DFT results

Task: estimate the a mean-field microkinetic model on rev-vdW-DF2 (worse than guessing on published processes) result for WBr5/Si2H6 thermal ALD of WSi2 (WBr5 dosed first) on Si-terminated t-WSi2(112) (t = tetragonal) (doses: 10 Pa for 2 s then 100 Pa for 10 s, with 5 s purges) (remark: this model missed its lab check; growth from the precursor alone may be false; some by-products' volatility is assumed; saturation is unsure, as dense layers rebuild the surface; by-products leave only because the model's crowding weakens their binding; self-limited growth; growth may be false, as it's under a layer whose volatility is assumed).
Answer: net number of Si atoms deposited per unit area per cycle at 200 °C 0.46 atoms/nm² and net number of W atoms deposited per unit area per cycle at 200 °C 0.23 atoms/nm²

Task: estimate the HSE06 ΔSCF result for an Al atom (bonded to 4 O at 1.71 to 1.85 Å; 2.1 Å from the defect's centre; 0.5 Å into the amorphous Al2O3 from the interface) at an O vacancy (charge +2; 0.5 Å into the amorphous SiO2 from the interface) in a stack of a-Al2O3-coated a-SiO2 (remark: atoms' shifts narrowly missed their lab check; one small model of the interface; the frozen core made Al's shifts 12% off in test molecules).
Answer: Al 2p binding energy shift with respect to the same atom without the defect 2.43 eV

Task: estimate the B2GP-PLYP-D3(BJ)//ωB97X-D3(BJ) result for electron-impact dissociative attachment of RhOI gas forming RhO and I⁻ (remark: not checked against measurements).
Answer: thermodynamic threshold (T = 0 K) -0.50 eV

Q: What does RPBE//r2SCAN+rVV10 give for the etch step *Mg + *OH + HBr(g) → *Mg-Br + H2O(g) (HBr turning OH into H2O; once the site has reacted with 1 HBr) on bare MgO(100) (1.41 nm² cell) (remark: not checked against measurements; a barrierless path may exist)?
A: The Ea (from the adsorbed state) is 0.95 eV, the transition-state energy relative to the separated reactants is 0.70 eV, the reverse barrier from the adsorbed products is 0.06 eV and the overall reaction barrier, taken as the greatest climb from any state to a later one on the energy profile including desorption is 0.95 eV.

Task: estimate the r2SCAN+rVV10 result for a Si dangling bond (backed by three Si) near the interface of HfO2/SiO2 on Si(001) (0.6 Å into the Si from interface 4, the lower (001) face of Si against SiO2, total charge 0, reaction: Si• + NH3 → Si-NH2 + H) (remark: one path at one site in one model; the released atom ends up bonded, not free; the bonds that change differ from those named; the products have a lower arrangement; not checked against measurements).
Answer: ΔEFS vs. DB⁰ + NH3(g) 0.58 eV

Task: estimate the r2SCAN+rVV10 result for polar orthorhombic (Pca21) ZrO2 with N on 3.12% of the anion sites and compensating vacancies on 1.56% of the O sites ((001) film at -2% biaxial strain, Zr32O61N2 cell).
Answer: mass density 6.147 g/cm³ and effective IR-active phonon frequency 325 cm-1

Q: What does ωB97M-V//ωB97X-D3(BJ) give for the gas-phase dissociative electron attachment e⁻ + Ni(CO)3(PMe3) → Ni(CO)2(PMe3)⁻ + CO (remark: not checked against measurements; the double hybrid and the other functionals disagree)?
A: The thermodynamic threshold (T = 0 K) is 0.85 eV.

Q: What does CCSD(T)//ωB97X-D3(BJ) give for electron-impact dissociative attachment of SnClI3 gas forming SnClI2 and I⁻ (remark: not checked against measurements)?
A: The thermodynamic threshold (T = 0 K) is -0.64 eV.

Q: What does B3LYP-D4/C-PCM give for the fourth transition state in the aqueous cleavage of the Si-O bond of Si(OH)F2-OSiH3 (a cluster model of SiO2) by HF2⁻ (3 further explicit waters, etchant at 1 mol/L, associative path; at this point: Si-O breaks)?
A: The distance between the central Si and the leaving O is 2.781 Å and the imaginary frequency (absolute value) is 66 cm-1.

Task: estimate the r2SCAN+rVV10 result for anatase TiO2 with 1 Mg for Ti and 1 interstitial Mg in 8 formula units (lowest arrangement found, stress-free, space group P1, the ideal anatase cell's axes a ≤ b) (remark: not checked against measurements).
Answer: unit-cell dimension a 3.816 Å, lattice parameter b 3.919 Å, c-axis lattice constant 9.309 Å, volume per f.u. 34.80 Å^3 and largest cell-angle deviation Δθ_max from 90° 0.5 degrees

Task: estimate the rev-vdW-DF2 result for Ta(CH3)Br4(a) + H(a) → TaBr4(a) + CH4(a) on Al3Ta(110) (Al-terminated).
Answer: dTS(Ta-C), breaking bond 2.47 Å, dTS(C-H), forming bond 1.38 Å, ν_imag of the transition state (magnitude, slab frozen) 754 cm-1, transition-state net Bader charge of the adsorbate -1.78 e and ΔZPE‡ (forward) 0.02 eV

Task: estimate the ωB97M-V//ωB97X-D3(BJ) result for gaseous SnMe(OH)2 (name: dihydroxo(methyl)tin).
Answer: Sn 5p component of the MO hosting the attached electron after geometry relaxation of the anion 38 %, Sn 5s component of the MO hosting the attached electron after geometry relaxation of the anion 25 %, C 2p component of the MO hosting the attached electron after geometry relaxation of the anion 15 %, O 2p component of the MO hosting the attached electron after geometry relaxation of the anion 11 %, H 1s component of the MO hosting the attached electron after geometry relaxation of the anion 4 % and rms radius of the anion orbital holding the extra electron after geometry relaxation 2.0 Å

Task: estimate the DFT (r2SCAN) result for a Zn atom (bonded to 4 O; 3.69 Å from the defect) at interstitial H (charge +1; as a hydroxyl; nearest metals In at 2.5 Å, In at 2.6 Å, In at 2.7 Å, In at 2.7 Å and In at 3.0 Å) in amorphous In-Ga-Zn oxide (In:Ga:Zn = 5:1:3) (remark: not checked against measurements; a learned potential made the glass; without the cell's charged background, about 0.2 eV higher per unit of positive charge; with the core hole its sign may differ).
Answer: Zn 1s BE shift (initial state only) vs. mean Zn BE of the defect-free film 0.12 eV and initial-state Zn 1s core-level binding energy shift relative to the same atom in the defect-free structure -0.04 eV

Q: What does DFT (r2SCAN) give for an O atom (bonded to 1 In, 1 Ga and 1 Zn; 3.04 Å from the defect) at an O vacancy holding one H (charge -1; as H on metal; the missing O was bonded to 2 In, 1 Ga and 1 Zn; nearest metals In at 1.6 Å, In at 2.0 Å, Zn at 2.2 Å, Ga at 3.3 Å and Ga at 3.4 Å) in amorphous-phase InGaZnO4 (remark: not checked against measurements; a learned potential made the glass; metals trap two of the electrons, and in HSE06 such forms are almost never as stable as charge +1; without the cell's charged background, about 0.2 eV higher per unit of positive charge; with the core hole its sign may differ)?
A: The O 1s BE shift (initial state only) vs. mean O BE of the defect-free film is 0.22 eV and the initial-state O 1s core-level binding energy shift relative to the same atom in the defect-free structure is 0.15 eV.

Q: What does r2SCAN+rVV10//PBE0-D3(BJ) give for the gas-phase reaction WOBr3 → WOBr2 + Br (remark: not checked against measurements; a ground state's spin is unsure)?
A: The heat of reaction, ΔH, at 298 K is 321.5 kJ/mol.

Q: What does PBEsol (partly with r2SCAN force constants) + T-matrix and Boltzmann transport give for a Co substitutional on Ga (Co_Ga) in GaAs (charge -1, 3 unpaired electrons, no free-carrier scattering, 1e20 defects/cm³) (remark: the same calculation in r2SCAN missed its lab check on dopants that give free carriers; the defect's scattering is probably a little low; leaves out scattering by the defect's spin or reorientation; the change in the bonds probably reaches beyond the atoms calculated)?
A: The lattice thermal conductivity at room temperature with defect scattering from force-constant changes only is 32.4 W/m-K.

Task: estimate the r2SCAN ΔSCF on r2SCAN+rVV10 geometries result for an F atom (bonded to Al of the surface) of reacted WF6 (split into F5W (on Al) and F (on Al)) on bare Al(111) (coverage 0.91 per nm²) (remark: not checked against measurements; other products may be lower).
Answer: F 1s CLS vs. W-bonded F in gas-phase WF6 (WF of the adsorbate-free surface added) -5.71 eV, initial-state part of BE(F 1s) + Φ(adsorbate-free surface) − BE(1s of W-bonded F in WF6 gas) -3.60 eV and final-state contribution to the F 1s core-level shift relative to F bonded to W in gas-phase WF6, with the work function of the adsorbate-free surface added -2.11 eV

Q: What does rev-vdW-DF2 give for Mo(NtBu)2(NMe2)2 adsorbed on Ru(0001), with a quarter layer of O in hcp hollows (2×2) (coverage 0.57 per nm², intact) (remark: not checked against measurements)?
A: The ΔE_ads (negative means binding) is -2.72 eV.

Q: What does r2SCAN with HSE06 band edges give for Pd at an interstitial site (Pd_i) in hexagonal La2O3 [P-3m1] (in the growth that favours it most, with chemical potentials relative to the elements of 0 eV for Pd) (remark: a lower state may be missing; not checked against measurements)?
A: The defect formation energy at the valence band maximum (q = +3) is -2.48 eV, the defect formation energy at the valence band maximum (q = +2) is -1.28 eV, the defect formation energy at the valence band maximum (q = +1) is 0.86 eV, the defect formation energy at the valence band maximum (q = 0) is 3.54 eV and the defect formation energy E^f for a mid-gap Fermi level is 3.51 eV.

Q: What does hybrid DFT (HSE06) give for the B–vacancy complex (B_Al–Va_N) in AlN (in its lowest form at each charge) (remark: not checked against measurements)?
A: The hydrostatic strain-induced shift in formation energy for charge state q = -1 at ΔV/V = -1.5%, with EF at the valence band maximum is -68 meV, the hydrostatic strain-induced shift in formation energy for charge state q = -1 at ΔV/V = +1.5%, with EF at the valence band maximum is 50 meV, the formation enthalpy change of the defect in charge state -1 with -2% equibiaxial strain in the (001) plane, Fermi energy at the valence-band edge is 68 meV, the formation enthalpy change of the defect in charge state -1 with +2% equibiaxial strain in the (001) plane, Fermi energy at the valence-band edge is -249 meV, the E_form(ε = -1%) − E_form(ε = 0), uniaxial σ ∥ [100], q = -1, EF = EV, lowest-energy orientation is 11 meV and the E_form(ε = +1%) − E_form(ε = 0), uniaxial σ ∥ [100], q = -1, EF = EV, lowest-energy orientation is -66 meV.

Q: What does PBE0-D3(BJ)//ωB97X-D3(BJ) give for the gas-phase SiCl(CH3)3···BH3 adduct formed prior to ligand exchange to SiHCl(CH3)2 and BH2CH3 (singlet) (remark: not checked against measurements)?
A: The enthalpy at 298 K with respect to the infinitely separated reactants is -32.5 kJ/mol.

Task: estimate the HSE06 on r2SCAN geometries result for a Ga atom (bonded to 4 O at 1.83 to 1.89 Å) in amorphous indium gallium zinc oxide with an atomic ratio of In:Ga:Zn = 1:3:6 (defect-free, quenched sample 2) (remark: such values missed their lab check; a learned potential made the glass).
Answer: ⁷¹Ga quadrupole coupling constant (C_Q) 13.0 MHz

Q: What does r2SCAN ΔSCF on r2SCAN+rVV10 geometries give for a Si atom (bonded to 3 C and N) of intact adsorbed SiMe3(NMe2) on β-Si3N4 (0001) surface without adsorbates (coverage 0.67 per nm²) (remark: its lab check passed, but had no case like this; the surface is metastable, as it has a lower form; at best metastable, as a reacted form is lower)?
A: The Si 2p3/2 XPS peak position on a binding-energy scale zeroed at the adsorbate-free surface's vacuum level and calibrated with one measured line is 107.01 eV, the Si 2p3/2 BE shift from the substrate signal is 0.20 eV, the Si 2p3/2 XPS shift due to initial-state effects, measured from the substrate's own peak is -0.11 eV and the final-state (screening) contribution to the Si 2p3/2 binding energy shift from the substrate line is 0.31 eV.

Task: estimate the r2SCAN+rVV10 result for a free-standing (001) film of 6 cation layers cut from α-PbO2-type (Pbcn) TiO2 (indexed on a 4.5 × 5.5 × 4.9 Å cell, bare) (remark: not checked against measurements).
Answer: surface energy σ (mean of both faces) 1.5 J/m² and size of the vacuum-level shift from one face to the other 0.00 eV

Task: estimate the r2SCAN + Boltzmann transport with a constant mean free path result for LaIr3B2 [P6/mmm] (r2SCAN structure) (remark: this method missed its lab check; so anisotropic that a polycrystal's value can lie far from the mean).
Answer: apparent carrier density 1/(e·abs(⟨RH⟩)) at 295 K 1.97 ×10²² cm⁻³ and Hall mobility μH at 295 K per nanometer of mean free path 1.83 cm²/Vs

Task: estimate the LAK on r2SCAN geometries result for an In atom (bonded to 4 O; 3.87 Å from the defect) at an O vacancy holding one H (charge +1; as H on metal; the missing O was bonded to 2 In and 1 Ga; nearest metals In at 1.8 Å, In at 2.0 Å, Ga at 2.8 Å, In at 3.6 Å and Ga at 3.7 Å) in amorphous indium gallium oxide with an atomic In:Ga ratio of 1:1 (remark: such values missed their lab check, which had only other elements; a learned potential made the glass; includes a lasting rearrangement of the glass; the sign means little, as η is near 1).
Answer: quadrupole coupling constant C_Q of ¹¹⁵In -282 MHz

Task: estimate the rev-vdW-DF2 result for NH3 on O/Rh(111) at an O precoverage of 9.9 atoms/nm² (1.01 nm² cell) (remark: this method missed its lab check on clean surfaces; the layer rearranges into a higher form than its reference, and a lower one may exist; the search may have missed a lower arrangement of the layer).
Answer: binding energy to the surface (negative if bound) -1.20 eV and adsorption energy penalty vs. the clean surface (positive = weaker binding) -0.07 eV

Task: estimate the scalar-relativistic PBE0 result for a free pair of neutral chlorine and molybdenum atoms (lowest electronic state found, classical scattering by the repulsive part of the potential, by centre-of-mass energy) (remark: not checked against measurements).
Answer: σm at 100 eV 3.93 Å², σm at 300 eV 2.40 Å², σm at 1000 eV 1.22 Å² and σm at 3000 eV 0.587 Å²

Task: estimate the DFT (r2SCAN) result for an In atom (bonded to 5 O; 3.98 Å from the defect) at an O vacancy (charge +2; the missing O was bonded to 2 In, 1 Ga and 1 Zn; nearest metals Zn at 2.0 Å, In at 2.2 Å, Ga at 2.3 Å, In at 2.6 Å and Zn at 3.1 Å) in amorphous indium gallium zinc oxide with an atomic ratio of In:Ga:Zn = 4:2:3 (remark: not checked against measurements; a learned potential made the glass; without the cell's charged background, about 0.2 eV higher per unit of positive charge; with the core hole its sign may differ).
Answer: In 1s BE shift (initial state only) vs. mean In BE of the defect-free film 0.26 eV and initial-state In 1s core-level binding energy shift relative to the same atom in the defect-free structure 0.21 eV

Task: estimate the HSE06//r2SCAN+rVV10 result for the initially clean wurtzite ZnO(10-10) surface after adsorption of 4.5 HF molecules per nm² (1.34 nm² cell) (remark: a rebuilt layer, which a real surface needn't reach).
Answer: shift of the vacuum level from the unmodified surface, relative to the potential deep in the slab 0.92 eV

Q: What does rev-vdW-DF2//r2SCAN+rVV10 give for the etch step (*Si)3SiBr + Br2(g) → (*Si)2SiBr2 + *SiBr (Br2 breaking the Si-Si back bond) on Si(111) surface with each topmost Si atom bonded to one H atom (1.15 nm² cell) (remark: not checked against measurements; a ligand bridges two atoms, which the equation doesn't show; other bonds change too)?
A: The reaction energy from separated reactants to product is 0.86 eV.

Task: estimate the DD-r2SCAN result for a Co substitutional on Si (Co_Si) in 4H-SiC (on the hexagonal site of Si, net spin 4 μB at charge -1 and 3 μB at charge -2) (remark: the spin is unsure; such values missed their lab check).
Answer: vertical transition energy for radiative electron capture, initial charge state -1 1.21 eV, E_abs for electron photoemission to the conduction band from q = -2 (vertical) 1.74 eV, Eem for hole capture at q = -2 (vertical, if radiative) 1.76 eV and E_opt (vertical), hole photoionization to the valence band from charge -1 2.29 eV